First-principles data

With r2SCAN+rVV10, we obtain for MnAgTe₃ [C2/c] a minimum manganese–tellurium bond distance d_min of 2.73 Å and a minimum silver–tellurium bond distance d_min of 2.76 Å.
Calculations on Zr2NbB6 [P6/mmm] with r2SCAN yield a shortest B–B distance of 1.80 Å, a minimum niobium–boron bond distance d_min of 2.50 Å and a minimum zirconium–boron bond distance d_min of 2.52 Å.
With r2SCAN, we obtain for Pt₅Pd₅Cr₂ [C2/m] a minimum chromium–platinum bond distance d_min of 2.71 Å, a minimum chromium–palladium bond distance d_min of 2.72 Å, a minimum palladium–platinum bond distance d_min of 2.72 Å and a shortest Pt–Pt distance of 2.72 Å.
With r2SCAN+rVV10, we obtain for Ra2P7I [P21/m] a shortest P–P distance of 2.15 Å, a minimum radium–phosphorus bond distance d_min of 3.42 Å and a minimum radium–iodine bond distance d_min of 3.57 Å.
With r2SCAN, we obtain for NaAg2(HF2)F2 [Fmm2] a minimum hydrogen–fluorine bond distance d_min of 1.14 Å, a minimum sodium–fluorine bond distance d_min of 2.20 Å and a minimum silver–fluorine bond distance d_min of 2.38 Å.
With r2SCAN, we obtain for Ho₂O₂Se [P3̄m1] a minimum holmium–oxygen bond distance d_min of 2.25 Å and a minimum holmium–selenium bond distance d_min of 2.95 Å.
With r2SCAN+U, we obtain for TiFe₂Sr₃O₉ [P4/mmm] a minimum iron–oxygen bond distance d_min of 1.92 Å, a minimum titanium–oxygen bond distance d_min of 1.94 Å and a minimum strontium–oxygen bond distance d_min of 2.72 Å.
Calculations on Eu2F5 [C2/c] with r2SCAN yield a minimum europium–fluorine bond distance d_min of 2.36 Å.